Computed values

At the DFT-r2SCAN level, an O atom (bonded to 1 In and 2 Ga; 3.86 Å from the defect) at an O vacancy holding two H (charge +2; as one H on metal and a hydroxyl; the missing O was bonded to 2 In, 1 Ga and 1 Zn; nearest metals Ga at 1.9 Å, In at 2.2 Å, In at 2.6 Å, Zn at 2.6 Å and Zn at 3.5 Å) in InGaZnO<sub>4</sub> (amorphous, low density, 4.75 g/cm³) (remark: not checked against measurements; a learned potential made the glass; without the cell's charged background, about 0.2 eV higher per unit of positive charge; with the core hole its sign may differ) shows an initial-state ΔBE(O 1s) vs. the O mean in the defect-free film of -0.33 eV and an initial-state contribution to the O 1s binding energy shift, referenced to the same atom with no defect present of 0.20 eV.
At the r2SCAN+rVV10//rev-vdW-DF2 level, the reaction Rh(Cp)* → Rh(cyclo[CCHCHCHCH])* + H* on Rh(111) (remark: the same calculation in rev-vdW-DF2 missed its lab check; the slab's lower magnetic state isn't used) shows a barrier height from the adsorbed reactant to the transition state of 1.13 eV.
At the DFT-r2SCAN level, cubic Ge [Fd-3m] (relaxed (111)[11-2] shear, constant hydrostatic P = 4 GPa, stress and strain measured from the pressurized state) shows a d(Ge–Ge) (most elongated Ge–Ge bond, shear strain γ = 17.5%) of 2.453 angstrom, a d(Ge–Ge) (most elongated Ge–Ge bond, shear strain γ = 21%) of 2.458 angstrom, a d(Ge–Ge) (most elongated Ge–Ge bond, shear strain γ = 24.5%) of 2.464 angstrom, a d(Ge–Ge) (most elongated Ge–Ge bond, shear strain γ = 28%) of 2.470 angstrom, a d(Ge–Ge) (most elongated Ge–Ge bond, shear strain γ = 31.5%) of 2.478 angstrom and a d(Ge–Ge) (most elongated Ge–Ge bond, shear strain γ = 35%) of 2.486 angstrom.
According to HSE06 on r2SCAN geometries, an H atom (neighbours Zn at 1.61 Å (which has 3 O), Ga at 1.75 Å (4 O); nearest O at 2.40 and 2.52 Å; H at 2.07 Å) at an O vacancy holding two H (charge 0; as two H on metals; the missing O was bonded to 2 In, 1 Ga and 1 Zn; nearest metals Ga at 2.2 Å, Zn at 2.2 Å, In at 2.2 Å, In at 2.3 Å and In at 3.6 Å) in amorphous In-Ga-Zn-O (In:Ga:Zn = 10:1:1) (remark: such values missed their lab check, which had only other elements; a learned potential made the glass) has a ²H quadrupole coupling constant C_Q of 0.070 MHz and a quadrupolar asymmetry of 0.47.
According to HSE06 on r2SCAN geometries, an O atom (bonded to 1 Ga and 2 Zn; 2.73 Å from the defect) at an O vacancy holding one H (charge -1; as H on metal; the missing O was bonded to 2 Ga and 2 Zn; nearest metals Ga at 1.8 Å, Ga at 2.2 Å, Zn at 2.4 Å, Zn at 2.6 Å and Zn at 2.9 Å) in amorphous In-Ga-Zn oxide (In:Ga:Zn = 1:3:6) (remark: such values missed their lab check; a learned potential made the glass; metals trap two of the electrons, and in HSE06 such forms are almost never as stable as charge +1) has a ¹⁷O quadrupolar coupling constant C_Q of 5.63 MHz.
At the RPBE//rev-vdW-DF2 level, the reaction Ir(EtCp)(chd)* → Ir(cyclo[CH2CHCHCHCHCH])(EtCp)* + H* on Ir(111) (chd: 1,3-cyclohexadiene) shows a saddle-point energy with respect to the gaseous reactant of 0.61 eV.
According to rev-vdW-DF2, Rh(Me-amd)(CO) adsorbed on Si-terminated MnP-type RhSi(011) (axes b < a < c) (Me-amd: N,N'-dimethylacetamidinate) has a q<sub>ads</sub> (Bader) of -0.85 e, a ΔWF on adsorption, 1.58 nm² per adsorbate of -0.79 eV and an upper end of the adsorbate's harmonic vibrational spectrum of 3082 cm⁻¹.
At the r2SCAN ΔSCF level, an In atom (neighbours O at 2.08, 2.13, 2.17 and 2.24 Å; H at 1.89 Å; nearest metal In at 3.17 Å; 1.88 Å from the defect) at an O vacancy holding one H (charge +1; as H on metal; the missing O was bonded to 3 In; nearest metals In at 1.9 Å, In at 2.0 Å, In at 2.9 Å, In at 3.6 Å and In at 3.7 Å) in In<sub>2</sub>O<sub>3</sub> in the amorphous phase (remark: not checked against measurements; a learned potential made the glass; without the cell's charged background, about 0.2 eV higher per unit of positive charge) shows an indium 3d core-level binding energy minus its mean value in the film without defects of 0.53 eV.
According to DFT-PBEsol, cubic Mo [Im-3m] ((111) biaxial tension, equal in-plane strains, zero out-of-plane normal stress) has an in-plane Cauchy stress (σ<sub>1</sub> + σ<sub>2</sub>)/2 under 0.8% biaxial strain of 3.34 GPa, an in-plane Cauchy stress (σ<sub>1</sub> + σ<sub>2</sub>)/2 under 2% biaxial strain of 8.13 GPa and an in-plane Cauchy stress (σ<sub>1</sub> + σ<sub>2</sub>)/2 under 4% biaxial strain of 15.5 GPa.
According to r2SCAN+rVV10, MoOCl<sub>4</sub>/Ru(0001), clean surface (coverage 0.99 per nm², reacted: split into MoOCl (on Ru) and 3 × Cl (on Ru), 3 Mo-Cl bonds opened) has a Σq_Bader over the original adsorbate atoms of -1.46 e and an adsorbate-induced work function change of 0.05 eV.
At the RPBE ΔSCF on r2SCAN+rVV10 geometries level, an O atom (bonded to H and C) of gaseous methanol (MeOH) (free molecule) shows an O 1s core ionization energy (vacuum-level reference, calibrated using one measured peak) of 539.09 eV and a shift in O 1s core ionisation energy relative to oxygen attached to 2 H in H<sub>2</sub>O gas of -0.81 eV.
At the rev-vdW-DF2//r2SCAN+rVV10 level, the ligand transfer F* + Si(CH3)4 → CH3* + SiF(CH3)3, which hands CH3 to a top Hf atom (originally bonded to 5 F and 3 O) on fluorinated (-111) surface of monoclinic HfO<sub>2</sub> with 18.3 F atoms per nm² (surface unit cell of 1.31 nm²) (remark: r2SCAN+rVV10 missed its lab check on barriers; a higher saddle may lie on the way; other bonds change too; the starting site has a lower form; the surface is metastable, as it has a lower form) shows a ΔE‡ relative to the adsorbed state of 1.66 eV, a relative energy of the transition state, with the separated reactants as zero of 1.36 eV and a reverse barrier height referenced to the adsorbed products of 0.77 eV.